DFT results

At the PBEsol with the coupling to phonons level, InYCa [P6_3/mmc] shows a linear specific heat coefficient of 1.78 mJ/(mol K²).

At the HSE06 level, indium(I) tetraiodoindate(III) [Pnna] shows a theoretical band gap of 2.80 eV.

At the HSE06 level, BaLi2I4 [Cccm] shows a theoretical smallest valence-to-conduction band separation at the same k-point of 4.76 eV.

At the r2SCAN level, the Co8NbZr3(11-20) surface [R3m] shows a surface energy γ of 2.46 J/m².

According to r2SCAN+U, CaIn2O4 [Fd-3m] has a compression modulus of 136 GPa.

According to r2SCAN, Hf3MgN4 [C2/m] has a theoretical density of 11.30 g/cm³, a decomposition energy (negative if stable) of 34 meV/atom, a cohesive energy of 6.79 eV atom⁻¹ and a density of states at the Fermi level of 0.20 per eV per atom.

At the harmonic phonons in HSE06 (as a correction to r2SCAN's) level, willemite-type zinc orthogermanate shows a 1D u_rms (O, 298 K, HSE06) of 0.099 Å and a HSE06 oxygen phonon band center of 475 1/cm.

According to PBEsol, with the gap widened to HSE06's, chalcopyrite magnesium germanium diarsenide has an electronic dielectric constant with a scissor shift to the HSE06 band gap of 9.8 and a static dielectric constant ε0 with a scissor correction to the HSE06 gap of 12.0.

At the DD-r2SCANH with spin-orbit coupling level, GaCdCuS3 [C222_1] shows a bandgap difference (lowest direct − fundamental, DD-r2SCANH) of 0.00 eV.

At the r2SCAN level, Zn2BeO3 [Imm2] shows a formation energy of -2.02 eV atom⁻¹.

At the an independent-particle absorption spectrum (r2SCAN, shifted to HSE06's gap) level, mercury hydroxyfluoride [P2_12_12_1] shows an Abbe value of 25.4, a Δn(ω→0) in the IPA of 0.122, a difference in optical absorption threshold between polarizations of 0.01 eV, an index of refraction n(λ → ∞) at the independent-particle level of 1.82, an electronic contribution to the relative permittivity at the independent-particle level of 3.30 and a theoretical optical absorption edge minus bandgap of 0.65 eV.

According to HSE06, Al2Ga2Bi2O9 [Pbam] has a formation energy of -2.11 eV atom⁻¹.